- tetragonal Si₃C (space group P-4m2), neutral carbon vacancy defect (Vac(C)), 32-atom cell: GFN1-xTB (tight binding) electronic density of states near the Fermi level (within about 0.4 eV) 0.181 states/eV per atom
- orthorhombic NbTaHfC₃ (space group Imm2): r2SCAN+D3(BJ)+SOC electronic density of states near the Fermi level (within about 0.4 eV) 0.276 states/eV per atom
- monoclinic NbHf₃S₈ (space group P2/m): r2SCAN+rVV10 electronic density of states near the Fermi level (within about 0.4 eV) 0.229 states/eV per atom
- orthorhombic NbTa₂N₃ (space group Amm2), chlorine incorporated on the nitrogen sublattice (Cl(N)) (next to 2 Nb and 4 Ta), 1 in 15: PBEsol electronic density of states near the Fermi level (within about 0.4 eV) 0.194 states/eV per atom
- trigonal GeSi₃C₃Sn (space group P3m1), neutral germanium vacancy defect (Vac(Ge)), 32-atom cell: PBEsol electronic density of states near the Fermi level (within about 0.4 eV) 0.106 states/eV per atom
- tetragonal Al₂RhRu (space group P4/mmm), palladium incorporated on the rhodium sublattice (Pd(Rh)), 1 in 8: PBE (remark: doubtful) electronic density of states near the Fermi level (within about 0.4 eV) 0.358 states/eV per atom
- hP12-WB2 (space group P63/mmc), O substituting for B (site 3 of 3), 12.5% O: r²SCAN electronic density of states near the Fermi level (within about 0.4 eV) 0.320 states/eV per atom
- Ti3AlN4 (space group P3m1), neutral Al vacancy, 32-atom cell: PBEsol electronic density of states near the Fermi level (within about 0.4 eV) 0.427 states/eV per atom
- α-ZrSi (space group Pnma), Al substituting for Si, under -1.6% of biaxial strain in the (001) plane, 25% Al: PBE electronic density of states near the Fermi level (within about 0.4 eV) 0.371 states/eV per atom
- tetragonal ZnPtY₂ (space group P4/mmm), gallium incorporated on the zinc sublattice (Ga(Zn)), 25% Ga: PBE electronic density of states near the Fermi level (within about 0.4 eV) 0.605 states/eV per atom
- Pt2SSe3 (space group P3m1): r²SCAN electronic density of states near the Fermi level (within about 0.4 eV) 0.186 states/eV per atom
- tetragonal Pd₅MgP (space group P4/mmm), copper incorporated on the magnesium sublattice (Cu(Mg)), 1 in 4: PBEsol electronic density of states near the Fermi level (within about 0.4 eV) 0.397 states/eV per atom
- eta2-CuAl: r²SCAN electronic density of states near the Fermi level (within about 0.4 eV) 0.200 states/eV per atom
- hexagonal TiWS₂Te₂ (space group P-6m2), selenium incorporated on the tellurium sublattice (Se(Te)), 1 in 8: PBE+D3(BJ) (remark: doubtful) electronic density of states near the Fermi level (within about 0.4 eV) 0.508 states/eV per atom
- tetragonal NiLaSi (space group I4₁md), cobalt incorporated on the nickel sublattice (Co(Ni)), under -1.5% of biaxial strain in the (001) plane (on the ordered crystal's own axes), 1 in 10: PBEsol electronic density of states near the Fermi level (within about 0.4 eV) 0.809 states/eV per atom
- rhombohedral Mo₂ZrHf₃N₆ (space group R3): r²SCAN electronic density of states near the Fermi level (within about 0.4 eV) 0.434 states/eV per atom
- hexagonal AlNbTiC (space group P-6m2), indium incorporated on the aluminum sublattice (In(Al)) (next to 6 Al and 6 Ti), under +0.5% of biaxial strain in the (0001) plane, 1 in 8: PBEsol electronic density of states near the Fermi level (within about 0.4 eV) 0.348 states/eV per atom
- lacunar spinel Ta₄GaSe₈, neutral tantalum self-interstitial (Taᵢ), 26-atom cell: PBE electronic density of states near the Fermi level (within about 0.4 eV) 0.369 states/eV per atom
- FeB-type TiSi, tantalum incorporated on the titanium sublattice (Ta(Ti)), 12.5% Ta: PBE (remark: doubtful: the average over energy may be far from the value at the Fermi level itself, and can even change the other way) electronic density of states near the Fermi level (within about 0.4 eV) 0.423 states/eV per atom
- MnP-type NiSi, titanium incorporated on the nickel sublattice (Ti(Ni)), 1 in 16: r²SCAN electronic density of states near the Fermi level (within about 0.4 eV) 0.348 states/eV per atom
- MoCo2 (space group Fd-3m): r²SCAN electronic density of states near the Fermi level (within about 0.4 eV) 1.029 states/eV per atom, spin polarization near the Fermi level -29.78 %, largest local spin magnetic moment μ_spin 1.913 μ_B
- tetragonal HfTa₂ZrN₂ (space group P4mm), neutral tantalum-on-hafnium antisite (Ta(Hf)), 24-atom cell: r²SCAN electronic density of states near the Fermi level (within about 0.4 eV) 0.492 states/eV per atom
- triclinic ZrHfN₂ (space group P-1), neutral hydrogen in an interstitial position (Hᵢ), 32-atom cell: r²SCAN electronic density of states near the Fermi level (within about 0.4 eV) 0.301 states/eV per atom
- monoclinic Sn₂Si₄C₃Ge₃ (space group Cm): LDA electronic density of states near the Fermi level (within about 0.4 eV) 0.153 states/eV per atom